crystal & symmetry & theory & result \\
\hline
Pt$_{3}$SrSi & P4mm & r²SCAN & total magnetic moment per atom 0.00 Bohr magnetons per atom \\
VLiCs$_{2}$O$_{4}$ & Pmn2$_{1}$ & r²SCAN & formation energy per atom -2.42 eV atom⁻¹ \\